DFT-r2SCAN predicts that Ti₄Ru₃Cu₃ (P4/mmm, #123) (non-spin-polarized) has an atomic volume of 13.8 Å³ per atom. r²SCAN+rVV10 predicts that CoAu₂Te₅ (P2₁/m, #11) has an atomic volume of 25.0 Å³ per atom.